CrIrAl₂ (Fm3̄m) by DFT (r2SCAN) -> B/G 2.52
PtAu (Cmmm) by DFT (r2SCAN) -> electric field gradient Vzz at Pt -7.58 ×10²¹ V/m², quadrupole asymmetry parameter for platinum 0.07, electric field gradient Vzz at Au 3.82 ×10²¹ V/m², quadrupole asymmetry parameter for gold 0.45, Au NQCC (absolute value) 50.6 MHz, highest zero-field quadrupole resonance frequency of the Au nuclei 26.1 MHz
V₅NiPt₄ (P4/mmm) by r2SCAN with spin–orbit coupling -> m_orb(Ni) for M ∥ c 0.026 μB, Ni orbital moment for magnetization along the a axis 0.017 μB
Ca2PdO4 (Pbam), Pd on Ca's site, in equilibrium with the phases into which the crystal would decompose by r2SCAN with HSE06 band edges -> formation energy (charge 0, Fermi level at VBM) 0.80 eV
Mn₂Ni₃Pt₂ (C2/m) by r2SCAN with spin–orbit coupling -> m_orb(Mn) for M ∥ b 0.035 μB, m_orb(Pt) for M ∥ b 0.009 μB, orbital moment of Mn with magnetisation in the [1 0 0.03] direction 0.030 μB, orbital moment of Pt with magnetisation in the [1 0 0.03] direction 0.035 μB
YMgIr₄ (F4̄3m) by DFT (r2SCAN) -> electric field gradient Vzz at Ir -20.2 ×10²¹ V/m², quadrupole asymmetry parameter for iridium 0.00, Ir NQCC (absolute value) 398 MHz, highest zero-field quadrupole resonance frequency of the Ir nuclei 199 MHz
Zr2Mo3Cr (R-3m) by r2SCAN with spin–orbit coupling -> m_orb(Zr) for M ∥ c -0.012 μB, Zr orbital moment for magnetization along the a axis -0.010 μB
Cd₅TeSe₄ (P3m1) by HSE06 with spin–orbit coupling -> ratio of c-axis electrical conductivity to relaxation time at room temperature without doping 8.3e-06 ×10¹⁸ per Ω m s, ratio of c-axis electrical conductivity to relaxation time at 600 K without doping 0.0051 ×10¹⁸ per Ω m s, ratio of c-axis electrical conductivity to relaxation time at 900 K without doping 0.049 ×10¹⁸ per Ω m s